Computed values

| formula | case | functional | remark | bond distance R(O–Si) [Å] | surface–adsorbate O–Hf bond length [Å] |
|---|---|---|---|---|---|
| hydroxylated α-cristobalite SiO2(101) (single silanols, 4.9 OH/nm²) | surface O atom (bonded to Si, and to Hf of the adsorbate; 0.3 Å below the adsorbate-free surface's top heavy atom) beside the adsorbed product of the step O-Hf(C5H5)(NMe2)2* + NH3 → O-Hf(NH2)(NMe2)2* + CpH (earlier: HfCp(NMe2)3 binds at O-H and loses NMe2 as HNMe2), coverage 0.61 × 10¹⁴ cm⁻² | r2SCAN+rVV10 | the product may have lower forms | 1.59 | 1.98 |